Computed values

Calculations on the reaction CO* → C* + O* on Si-terminated Mo₃Si(110) with RPBE//rev-vdW-DF2 (remark: a much lower path may exist) yield an activation energy from the adsorbed reactant of 2.32 eV and an apparent activation energy relative to the gas-phase reactant of 1.02 eV.

With optB88-vdW//rev-vdW-DF2, we obtain for the surface reaction Al(CH₃CH(CH₂)CH₃)(CH₃O)(ads) → Al(CH₃CH(CH₂)CH₃)(ads) + CH₃O(ads) on the Al termination of Al₃Ta(110) (remark: the same calculation in rev-vdW-DF2 missed its lab check) an activation energy from the adsorbed reactant of 0.81 eV.

Calculations on the elementary step SiH₂N(C(CH₃)(NCH₃))(CH₃)* → SiH₂* + Me-amd* on the (111) surface of iridium (Me-amd: N,N'-dimethylacetamidinate) with RPBE//rev-vdW-DF2 yield an activation energy from the adsorbed reactant of 0.85 eV.

Calculations on the reaction SiI2* → SiI* + I* on Si-terminated TiSi(210) (axes b < c < a) with r2SCAN+rVV10//rev-vdW-DF2 (remark: the same calculation in rev-vdW-DF2 missed its lab check; a bond is so stretched that an adsorbate may be little more than its pieces) yield an activation energy from the adsorbed reactant of 0.17 eV.

With r2SCAN+rVV10//rev-vdW-DF2, we obtain for transfer of the cyclic CCHCHCHCH ligand from adsorbed Ru(cyclo[CCHCHCHCH])(C₂H₅)(CO)₂ to the Ru(101̄5) surface, giving Ru(C₂H₅)(CO)₂* and cyclo[CCHCHCHCH]* (remark: the same calculation in rev-vdW-DF2 missed its lab check) an activation energy from the adsorbed reactant of 0.82 eV.

With RPBE//rev-vdW-DF2, we obtain for Al(CH₃CH(CH₂)CH₃)Br₂(ad) dissociation to Al(CH₃CH(CH₂)CH₃)Br(ad) + Br(ad) over Al₃Ti(110) (Al termination) an activation energy from the adsorbed reactant of 0.07 eV and an apparent activation energy relative to the gas-phase reactant of -0.72 eV.

With optB88-vdW//rev-vdW-DF2, we obtain for the reaction CFC(O)CCO* → CFCO* + CCO* on Cu(111) (remark: the same calculation in rev-vdW-DF2 missed its lab check) an activation energy from the adsorbed reactant of 0.58 eV.

With RPBE//rev-vdW-DF2, we obtain for the reaction Ti(CH3CH(CH3)OH)(CH3CH(CH3)O)3(NH2)* → Ti(CH3CH(CH3)O)3(NH2)* + CH3CH(CH3)OH* on N/Ti-terminated TiN(100) an activation energy from the adsorbed reactant of 0.50 eV.

With r2SCAN+rVV10//rev-vdW-DF2, we obtain for Mo–O bond scission in MoO((CH₃)₃CN)* to form Mo((CH₃)₃CN)* and O* on Mo(110) (remark: the same calculation in rev-vdW-DF2 missed its lab check; a ligand is bound by another atom than usual; the saddle has no imaginary mode on a rigid slab; the barrier may be too low, as DFT didn't follow the whole path; an earlier saddle may be higher) an activation energy from the adsorbed reactant of 0.48 eV.

Calculations on bond scission in adsorbed NHNH to give 2 NH* on Rh(211) with r2SCAN+rVV10//rev-vdW-DF2 (remark: the same calculation in rev-vdW-DF2 missed its lab check; the slab's lower magnetic state isn't used) yield an activation energy from the adsorbed reactant of 0.83 eV and an apparent activation energy relative to the gas-phase reactant of -2.19 eV.

Calculations on CH₃N(C)CH₃* → N(CH₃)₂* + C* on Al/Rh-terminated RhAl(110) with rev-vdW-DF2 (remark: this method missed its lab check) yield an activation energy from the adsorbed reactant of 1.86 eV.

Calculations on the reaction CHCHCHCHCHC* → CHCHCCHCHC* + H* on Ni(111) with rev-vdW-DF2 (remark: this method missed its lab check) yield an activation energy from the adsorbed reactant of 0.64 eV.

Calculations on SiFI* → SiI* + F* on C49 TiSi₂(021) (Si-terminated, a < c < b setting) with optB88-vdW//rev-vdW-DF2 (remark: the same calculation in rev-vdW-DF2 missed its lab check) yield an activation energy from the adsorbed reactant of 0.81 eV.

Calculations on the reaction Hf(NH2)Cl4* → Hf(NH)Cl4* + H* on Hf/N-terminated HfN(100) with optB88-vdW//rev-vdW-DF2 (remark: the same calculation in rev-vdW-DF2 missed its lab check; the program warned about an electronic state) yield an activation energy from the adsorbed reactant of 1.41 eV.

With optB88-vdW//rev-vdW-DF2, we obtain for the surface reaction AlH(CH₃)₂_ads → Al(CH₃)₂_ads + H_ads on IrAl(110), Al/Ir termination (remark: the same calculation in rev-vdW-DF2 missed its lab check; a bond is so stretched that an adsorbate may be little more than its pieces; it probably has a faster way to split) an activation energy from the adsorbed reactant of 0.33 eV.

With RPBE//rev-vdW-DF2, we obtain for the reaction TaCp(CO)4* → Ta(CO)4* + (Cp)* on Si-terminated TaSi2(10-12) (remark: the surface itself rearranges; DFT didn't follow the whole path; the reactant is unbound in this method, so this means little) an activation energy from the adsorbed reactant of 0.99 eV.

With RPBE//rev-vdW-DF2, we obtain for dissociation of adsorbed PH₃ into adsorbed PH₂ and an adsorbed H atom on Si-terminated PtSi(011) (axes b < a < c) an activation energy from the adsorbed reactant of 0.34 eV and an apparent activation energy relative to the gas-phase reactant of 0.02 eV.

Calculations on the reaction Ta(NH3)Cl4* → Ta(NH2)Cl4* + H* on N-terminated ε-TaN(10-11) with rev-vdW-DF2 (remark: this method missed its lab check) yield an activation energy from the adsorbed reactant of 1.13 eV.

With optB88-vdW//rev-vdW-DF2, we obtain for scission of chemisorbed SiH₂CH₃ into adsorbed CH₃ and adsorbed SiH₂ on CsCl-type RuSi(110) with Ru/Si termination (remark: the same calculation in rev-vdW-DF2 missed its lab check) an activation energy from the adsorbed reactant of 1.25 eV.

With r2SCAN+rVV10//rev-vdW-DF2, we obtain for the reaction AlH3(N(CH3)3)* → AlH3* + N(CH3)3* on Al/Ni-terminated NiAl(110) precovered with 1.2 acac per nm² (1.64 nm² cell, acac: acetylacetonate) (remark: the same calculation in rev-vdW-DF2 missed its lab check on clean surfaces' barriers; only an estimate, as no saddle converged) an activation energy from the adsorbed reactant of 0.77 eV and an apparent activation energy relative to the gas-phase reactant of -1.44 eV.

With r2SCAN+rVV10//rev-vdW-DF2, we obtain for cleavage of a bond to H in SiH₂N(C(CH₃)(NCH₃))(CH₃)* forming SiHN(C(CH₃)(NCH₃))(CH₃)* and H* on CoSi(100) terminated by a mixed Co/Si layer (remark: the same calculation in rev-vdW-DF2 missed its lab check; the slab's lower magnetic state isn't used; the top lies below the separated reactants or products) an activation energy from the adsorbed reactant of 0.15 eV.

Calculations on the surface reaction CH₃N(CH₂)CH₃* → CH₃N(CH)CH₃* + H* on the Ni-terminated δ-Ni₂Si(100) surface (axes b < a < c) with RPBE//rev-vdW-DF2 yield an activation energy from the adsorbed reactant of 0.94 eV.

Calculations on the reaction HCHO* → HCO* + H* on Co(0001) with rev-vdW-DF2 (remark: this method missed its lab check) yield an activation energy from the adsorbed reactant of 0.19 eV and an apparent activation energy relative to the gas-phase reactant of -0.92 eV.

With r2SCAN+rVV10//rev-vdW-DF2, we obtain for the elementary step Si₃H₈* + * → SiH₃SiHSiH₃* + H* on NbSi₂(101̄2) with Si termination (remark: the same calculation in rev-vdW-DF2 missed its lab check; it probably has a faster way to split) an activation energy from the adsorbed reactant of 0.13 eV and an apparent activation energy relative to the gas-phase reactant of -1.47 eV.